Simulation summary

According to r2SCAN, ordered Zr0.5Ti0.5GeO4 (space group No. 71) has an elastic Debye temperature of 713.6 K.
According to PBEsol, Ba2BO3Cl (space group No. 164) has an elastic Debye temperature of 280.6 K.
According to PBEsol, SrMg5Sb4 (space group P-3m1) has an elastic Debye temperature of 244.9 K.
According to PBEsol, ordered LiMg0.5Zn0.5N (space group No. 160) has an elastic Debye temperature of 742.0 K.
At the SevenNet-l3i5 (machine-learned potential) level, Ag3ScMg4 (space group No. 229) shows an elastic Debye temperature of 231.7 K.
At the PBEsol level, AgPdZrMg (space group No. 216) shows an elastic Debye temperature of 270.9 K.
At the PBEsol level, Ca3MgPBiI2 (space group Pm) shows an elastic Debye temperature of 212.9 K and a hole mass (harmonic mean over directions) of 0.386 m_e.
At the PBEsol level, MgRb2CsBr5 (space group No. 71) shows an elastic Debye temperature of 143.6 K.
At the PBEsol level, Cd3MnSe4 (space group No. 111) shows an elastic Debye temperature of 184.8 K.
According to PBEsol, AlCdIr2 (space group No. 123) has an elastic Debye temperature of 326.6 K.
According to PBEsol, In3Ga2Sb5 (space group R3m) has an elastic Debye temperature of 211.2 K.
According to PBEsol, Ca3BAsO3 (space group P63/mmc) has an elastic Debye temperature of 491.6 K.
According to PBEsol+SOC, Hg3AsClI2 (space group No. 6) has an elastic Debye temperature of 100.1 K.
According to PBEsol, SnMg3CaN4 (space group No. 8) has an elastic Debye temperature of 499.3 K.
According to r2SCAN, ordered Na0.5Li0.5BeP (space group No. 164) has an elastic Debye temperature of 626.4 K.
Measurements on Ca (phase not stated) find a Debye temperature of 230 K (approximate value). At the PBEsol level, hcp calcium (space group No. 194) shows an elastic Debye temperature of 232.1 K.
According to HSEsol, silver hexathiohypodiphosphate (space group No. 44) has an elastic Debye temperature of 238.8 K.
At the MACE-MPA-0 (machine-learned potential) level, InAuAg3La (space group No. 160) shows an elastic Debye temperature of 175.0 K.
According to SevenNet-0 (machine-learned potential), YSmO2Br2 (space group No. 74) (remark: doubtful: it relaxed to a cell whose proportions differ from the given one's by over 8%) has an elastic Debye temperature of 197.9 K.
According to PBEsol, InLuS2 (space group No. 194) has an elastic Debye temperature of 250.4 K.
According to HSE06, In2GaZr (space group No. 139) has an elastic Debye temperature of 346.1 K.
At the PBEsol level, Ru3VO8 (space group No. 71) shows an elastic Debye temperature of 594.4 K.
According to PBEsol, NiMoTi2 (space group No. 123) has an elastic Debye temperature of 361.3 K.
At the HISS level, Au2RhHf (space group No. 123) shows an elastic Debye temperature of 233.9 K.